Calculated properties

Calculations on a neutral Li interstitial in 1T-HfS2 in P-3m1 (under -1% of biaxial strain in the (0001) plane, 27-atom cell, Hf-rich) with r²SCAN (remark: doubtful: it includes the strain energy of another functional's geometry) yield a defect formation enthalpy ΔHf of -1.62 eV.

With PET-MAD-S 1.6 (machine-learned potential), we obtain for H_{i}× in Al7Mo in Pm-3, No. 200 (32-atom cell, chemical potentials of the pure elements) a defect formation enthalpy ΔHf of 0.21 eV.

With rev-vdW-DF2, we obtain for V_{Mo}× (next to 6 Se) in WMoSe2Te2 in P3m1, No. 156 (36-atom cell, chemical potentials of the pure elements) a defect formation enthalpy ΔHf of 5.02 eV.

Calculations on V_{Ni}× in MnNiP in P-62m, No. 189 (27-atom cell, chemical potentials of the pure elements) with GGA-PBEsol yield a defect formation enthalpy ΔHf of 1.16 eV.

With GGA-PBEsol, we obtain for V_{N}× (site 1 of 2) in Sc2InN3 in Immm, No. 71 (30-atom supercell under +2.4% (001) biaxial strain ({110} of the parent cubic lattice), pure-element chemical potentials) a defect formation enthalpy ΔHf of 2.73 eV.

Calculations on V_{C}× (next to 3 C and 1 Si) in SiC3 in R3m, No. 160 (-0.75% biaxial strain in the (0001) plane (cubic {111}), 28-atom supercell, Si-rich conditions) with PET-OMat-S (machine-learned potential) yield a defect formation enthalpy ΔHf of 2.49 eV.

Calculations on Zn_{Cd}× in MgCdZn2O4 in P3m1, No. 156 (32-atom cell, chemical potentials of the pure elements) with GGA-PBEsol yield a defect formation enthalpy ΔHf of -1.14 eV.

Calculations on V_{Ir}× (4-fold site) in ThIr2Si2 in P4/nmm, No. 129 (30-atom cell, chemical potentials of the pure elements) with PET-OMat-S (machine-learned potential) yield a defect formation enthalpy ΔHf of 2.61 eV.